optB88-vdW predicts that the (100) surface of Co2Al5 [C2/m] (12.6 Å film) (remark: doubtful: it includes the strain energy of another functional's geometry) has a surface energy of 1.50 J/m².

PBEsol gives the (001) surface plane of ZnSb2O6 [P4_2/mnm, tetragonal] (slab thickness = 4.7 Å) a surface energy of 2.21 J/m².

PBE predicts that the (010) surface plane of In2GaSb2As [Cm, monoclinic] (slab thickness = 4.5 Å) has a surface energy of 0.32 J/m².

MACE-MPA-0+D3(BJ) (machine-learned potential) gives the (110) surface plane of antifluorite Na2S [Fm-3m, cubic] (slab thickness = 13.9 Å) a surface energy of 0.64 J/m².